Computed values

[GFN1-xTB (tight binding)] ordered WS1.25Se0.75 (P1): energy relative to the Cm order with 45% unlike pairs = -1.770 meV/atom